Simulation summary

C on Ga's site with added H near the interface of Si3N4 on the polar faces of GaN, 5.7 Å into the GaN from interface 1, the Ga face, (0001), of GaN against Si3N4
functional: HSE06 hybrid DFT
remark: one site in one model; the passivant doesn't stay bonded at the defect; not checked against measurements
binding energy of H relative to an interstitial H 4.9 Å into the GaN, E$_F$ at the VBM of GaN (positive = bound): 1.09 eV
binding energy of H (positive for bound) referenced to the H interstitial 4.9 Å deep in GaN, E$_F$ at midgap of GaN: 1.09 eV